## Si dangling bond bonded to three C atoms near the interface between nitrided SiO2 and the polar faces of 4H-SiC, 0.7 Å into the 4H-SiC from interface 1, the Si face, (0001), of 4H-SiC against nitrided SiO2, total charge 0, reaction: Si-H + HF → Si-F + H2
r²SCAN+rVV10 results
remark: one path at one site in one model; the products have a lower arrangement; not checked against measurements
FS energy vs. lone neutral passivated center and HF(g): -1.25 eV